Computed values

Crystal; Symmetry; Functional; Atomic volume [A^3/atom]
InZn5Ba12; Immm; DFT-r2SCAN; 44.2
Rh2CoSc5; Pbam; DFT-r2SCAN; 18.0
LiCmOSe; P4/nmm; DFT-r2SCAN; 17.8
Ca8Mg5Fe2Si16O48; C2; r2SCAN+U; 11.1